DFT results

Br₂CaI₂Rb₂ in I4/mmm, no. 139 was studied in r2SCAN+D3(BJ), where its volume equals 41.3 Å³ per atom.